Simulation summary

| formula | symmetry | system | theory | remark | result |
|---|---|---|---|---|---|
| InBP2 | R3m | - | revPBE | doubtful: the gap is so narrow that the bands may be crossed or inverted | theoretical smallest direct gap 0.226 eV |
| ordered Sc0.5In0.5N | P2/m, no. 10 | - | DFT-r2SCAN | - | theoretical widest gap near the Fermi level 2.016 eV; theoretical gap between filled and empty levels 2.016 eV |
| tantalum niobium carbide Ta2NbC3 | P-3m1, no. 164 | (10-10) slab, 13.7 Å thick | DFT-PBE | - | density of states within about 0.2 eV of the Fermi level 0.309 states/eV per atom |
| L12 TiNi3 | Pm-3m, no. 221 | - | PET-OMat-S (machine-learned potential) | - | transverse speed of sound in a polycrystal 3.405 km/s; elastic Debye temperature 499.0 K |